Calculated properties

Compound; Case; Method; Remark; Adsorption energy before reaction (negative if bound) [eV]; Reaction energy (from the separated reactants to the separated products) [eV]; Reaction energy (from the separated reactants to the separated products, at the best site found) [eV]
alpha-cristobalite SiO2 (101) surface, single silanol coverage 4.9 /nm²; "reaction O-Ni(acac)* + H2O → O-Ni(OH)* + Hacac (co-reactant's ligand exchange; following O-H* + Ni(acac)2 → O-Ni(acac)* + Hacac; the grafted Ni is bonded to one O and one OH of the surface), 1.63 nm² cell"; rev-vdW-DF2//r²SCAN+rVV10; not checked against measurements; -0.65; 1.40; 0.81